Computed values

Calculations on an O atom occupying a N lattice site (ON) (site 1 of 4) in trigonal Al4BGaN6 in #143 (1 in 18) with MACE-MPA-0+D3(BJ) (machine-learned potential) yield a ΔE_sub of -2.48 eV.
Calculations on Sn substituting for Al in Sr4Al6O12S in I-43m (1 in 12) with MACE-MPA-0+D3(BJ) (machine-learned potential) yield a ΔE_sub of 5.29 eV.
Calculations on a Mn atom occupying a Si lattice site (MnSi) in cubic barium disilicide (1 in 16) with HSE06 hybrid DFT (remark: doubtful) yield a ΔE_sub of 0.65 eV.
With HSE06 hybrid DFT, we obtain for In substituting for Hg in HgZnSe2 in I-42d (1 in 10) a ΔE_sub of 0.13 eV.
With DFT (PBEsol), we obtain for a Sn atom occupying a Ga lattice site (SnGa) in monoclinic silver zinc gallium selenide AgZn2GaSe4 in #6 (1 in 4) a ΔE_sub of 1.02 eV.
With PET-OMat-S (machine-learned potential), we obtain for a vanadium atom occupying a Nb lattice site (site 1 of 2) in trigonal hafnium zirconium niobium sulfide Hf2ZrNb2S10 in #156 (1 in 6) (remark: doubtful: it includes the strain energy of another functional's geometry) a ΔE_sub of 0.54 eV.
Calculations on a Bi atom occupying an As lattice site (BiAs) (next to 4 Ga) in tetragonal As5BGa4 in #82 (1 in 15) with rSCAN (remark: doubtful: it includes the strain energy of another functional's geometry) yield a ΔE_sub of 1.63 eV.
With PET-MAD-S 1.6 (machine-learned potential), we obtain for a Li atom occupying a Bi lattice site (LiBi) in anti-ThCr2Si2-type BiLa2O2 (1 in 5) a ΔE_sub of 0.53 eV.
Calculations on a Ni atom occupying a Cu lattice site (NiCu) in Heusler AlCu2Ti (1 in 16) with r2SCAN+rVV10 yield a ΔE_sub of -0.72 eV.
With HSE06 hybrid DFT, we obtain for Lu substituting for Gd (site 1 of 3) in monoclinic Gd2O3 in C2/m (1 in 12) a ΔE_sub of -0.11 eV.
Calculations on a Cd atom occupying a Cu lattice site (CdCu) in L12-ordered Au3Cu (1 in 8) with r2SCAN meta-GGA yield a ΔE_sub of -0.46 eV.
Calculations on an O atom occupying a N lattice site (ON) (next to 2 Ga and 2 In) in orthorhombic indium gallium nitride InGa4N5 in #44 (1 in 15) with MACE-MPA-0 (machine-learned potential) yield a ΔE_sub of -2.53 eV.
With DFT-LDA, we obtain for a Te atom occupying a Se lattice site (TeSe) (next to 4 Zn) in triclinic CdS6Se2Zn7 in #1 (1 in 4) (remark: doubtful: it includes the strain energy of another functional's geometry) a ΔE_sub of 0.89 eV.
Calculations on Cd substituting for Ga in SrPtGa in P-6m2 (1 in 8) with HSE06 hybrid DFT (remark: doubtful: it includes the strain energy of another functional's geometry) yield a ΔE_sub of 0.59 eV.
With HSE06 hybrid DFT, we obtain for a Li atom occupying a Zn lattice site (LiZn) in tetragonal intermetallic W2Ir3Zn in #123 (1 in 4) a ΔE_sub of 0.48 eV.
With PET-OMat-S (machine-learned potential), we obtain for Y substituting for Sc in Sc2SbBi in P63/mmc (1 in 16) a ΔE_sub of -0.31 eV.
Calculations on an Y atom occupying a La lattice site (YLa) in trigonal lanthanum lead iodide La2PbI2 in #164 (1 in 14) with r2SCAN+D3(BJ) yield a ΔE_sub of 0.32 eV.
Calculations on an Au atom occupying a Ca lattice site (AuCa) in lime (calcia) (1 in 16) with SevenNet-0 (machine-learned potential) yield a ΔE_sub of 6.54 eV.
With r2SCAN meta-GGA, we obtain for a Si atom occupying an O lattice site (SiO) in alpha-lithia (1 in 16) a ΔE_sub of 11.21 eV.
With HSE06 hybrid DFT, we obtain for a Te atom occupying a S lattice site (TeS) (site 6 of 7) in monoclinic Ag4CdGe2S7 in #9 (1 in 14) a ΔE_sub of 0.50 eV.
Calculations on Hf substituting for Ag in Ag2O3 in Fdd2 (1 in 12) with r2SCAN+rVV10+SOC (remark: doubtful: it includes the strain energy of another functional's geometry) yield a ΔE_sub of -10.13 eV.
With MS-B86bl, we obtain for a Sr atom occupying a Ti lattice site (SrTi) (next to 10 Pd and 4 Ti) in tetragonal intermetallic Ti3Pd5 in #123 (1 in 12) (remark: doubtful: it includes the strain energy of another functional's geometry) a ΔE_sub of 2.91 eV.
With r2SCAN meta-GGA, we obtain for V substituting for Ti in Zr3Ti2Sb3 in P63/mcm (1 in 8) a ΔE_sub of 0.95 eV.
Calculations on a P atom occupying an As lattice site (PAs) in triclinic AsIn4Sb3 in #2 (1 in 4) with GAM (remark: doubtful: it includes the strain energy of another functional's geometry) yield a ΔE_sub of 0.24 eV.